DFT results

Task: estimate the r2SCAN meta-GGA result for BaPdAgAu (R3m).
Answer: Au 5d orbital occupancy per atom 9.8 and gold 5d band centre (filled states only, Fermi level at zero) -4.43 eV

Task: estimate the r2SCAN+U result for CoSb2O4 (P42/m, No. 84).
Answer: O 2p orbital occupancy per atom 5.1 and DOS-weighted average of E − E_VBM over occupied O 2p states -3.59 eV

Q: What does r2SCAN meta-GGA give for Nb2B (I4/mcm)?
A: The Nb 4d orbital occupancy per atom is 4.1, the niobium 4d band centre (filled states only, Fermi level at zero) is -2.35 eV, the B 2p orbital occupancy per atom is 2.5 and the boron 2p band centre (filled states only, Fermi level at zero) is -2.93 eV.

Q: What does r2SCAN meta-GGA give for BaMg2PdGa (P4/mmm)?
A: The Ba 5p orbital occupancy per atom is 6.0, the barium 5p band centre (filled states only, Fermi level at zero) is -14.13 eV, the Pd 4d orbital occupancy per atom is 9.5, the palladium 4d band centre (filled states only, Fermi level at zero) is -3.84 eV, the Ga 4s orbital occupancy per atom is 1.5 and the gallium 4s band centre (filled states only, Fermi level at zero) is -6.19 eV.

Q: What does r2SCAN meta-GGA give for Ni5SnSi (P4/mmm, No. 123)?
A: The Ni 3d orbital occupancy per atom is 8.9, the nickel 3d band centre (filled states only, Fermi level at zero) is -1.93 eV, the Sn 5s orbital occupancy per atom is 1.4, the tin 5s band centre (filled states only, Fermi level at zero) is -8.68 eV, the Sn 5p orbital occupancy per atom is 3.0 and the tin 5p band centre (filled states only, Fermi level at zero) is -4.43 eV.

Task: estimate the r2SCAN meta-GGA result for La2Ir3Sn5 (Cmc21, No. 36).
Answer: Sn 5s orbital occupancy per atom 1.4, tin 5s band centre (filled states only, Fermi level at zero) -7.57 eV, Sn 5p orbital occupancy per atom 2.5 and tin 5p band centre (filled states only, Fermi level at zero) -3.19 eV

Q: What does r2SCAN+rVV10 give for C10H10ClNO (P21, No. 4)?
A: The C 2p orbital occupancy per atom is 2.8, the DOS-weighted average of E − E_VBM over occupied C 2p states is -5.39 eV, the H 1s orbital occupancy per atom is 0.6, the DOS-weighted average of E − E_VBM over occupied H 1s states is -6.01 eV, the O 2p orbital occupancy per atom is 4.7 and the DOS-weighted average of E − E_VBM over occupied O 2p states is -4.96 eV.

Task: estimate the r2SCAN meta-GGA result for W3Co3N (Fd-3m, No. 227).
Answer: W 5d orbital occupancy per atom 4.9, tungsten 5d band centre (filled states only, Fermi level at zero) -3.28 eV, Co 3d orbital occupancy per atom 7.7, cobalt 3d band centre (filled states only, Fermi level at zero) -2.87 eV, N 2p orbital occupancy per atom 4.1 and nitrogen 2p band centre (filled states only, Fermi level at zero) -7.26 eV

Q: What does r2SCAN meta-GGA give for La2Co12As7 (P-6, No. 174)?
A: The La 5d orbital occupancy per atom is 2.5, the La 4f orbital occupancy per atom is 0.2, the lanthanum 4f band centre (filled states only, Fermi level at zero) is -1.81 eV, the Co 3d orbital occupancy per atom is 7.9, the cobalt 3d band centre (filled states only, Fermi level at zero) is -1.89 eV and the As 4s orbital occupancy per atom is 1.6.

Task: estimate the r2SCAN meta-GGA result for Sc6Fe2In (Immm, No. 71).
Answer: In 5p orbital occupancy per atom 3.0 and indium 5p band centre (filled states only, Fermi level at zero) -1.88 eV

Q: What does r2SCAN meta-GGA give for Fe4Pd15Ag (P4/mmm, No. 123)?
A: The Fe 3d orbital occupancy per atom is 6.3, the iron 3d band centre (filled states only, Fermi level at zero) is -4.07 eV, the Pd 4d orbital occupancy per atom is 9.3, the palladium 4d band centre (filled states only, Fermi level at zero) is -2.84 eV, the Ag 4d orbital occupancy per atom is 9.8 and the silver 4d band centre (filled states only, Fermi level at zero) is -4.36 eV.

Task: estimate the r2SCAN meta-GGA result for KCuHgF6 (P312).
Answer: K 3p orbital occupancy per atom 6.0, DOS-weighted average of E − E_VBM over occupied K 3p states -9.79 eV, Cu 3d orbital occupancy per atom 8.7, DOS-weighted average of E − E_VBM over occupied Cu 3d states -3.33 eV, Hg 5d orbital occupancy per atom 9.9 and DOS-weighted average of E − E_VBM over occupied Hg 5d states -3.55 eV